DFT results

Task: estimate the DFT-LDA result for polar orthorhombic (Pca21) Hf0.5Zr0.5O2 with Ho on 6.25% of the cation sites and compensating vacancies on 1.56% of the O sites (stress-free, one quasi-random Hf15Zr15Ho2O63 cell, uniform polarization reversal with oxygen crossing the cation planes, through Pbcm) (remark: not checked against measurements).
Answer: switching barrier 145.9 meV per formula unit, energy of the reversed state relative to the start, with the dopants left in place 3.1 meV per formula unit and spontaneous polarization (half the charge switched along c) 66.3 μC/cm²